DFT results

Calculations on beta-aluminium titanate (space group No. 63) with DFT (PBEsol) yield a lowest ω_opt(Γ) (< 0 if imaginary) of 169.3 cm-1, an orientationally averaged electronic relative permittivity εr,∞ of 4.157 and a n∞ (orientational average) of 2.039. Experiment gives Al2TiO5 (Cmcm) a refractive index of 2.025 (at 589 nm, least principal value).
With PET-OMat-S (machine-learned potential), we obtain for MgWSe4 (space group P2/c) a lowest ω_opt(Γ) (< 0 if imaginary) of 27.65 cm-1.